Simulation summary

r2SCAN gives the (111) surface of Cu2MnIn (Fm-3m) (ending in half a plane of Mn over Cu) a surface energy σ of 1.5 J m-2.
r2SCAN gives the FeCo3Al2 (100) surface (P4/mmm) (half a layer of FeAl2 termination above 3 Co) a m_loc of the uppermost Fe sites of 3.25 Bohr magnetons.